DFT results

At the r2SCAN level, the molybdenum tungsten telluride MoW3Te8 (space group #44) shows a computed Eg of 0.88 eV.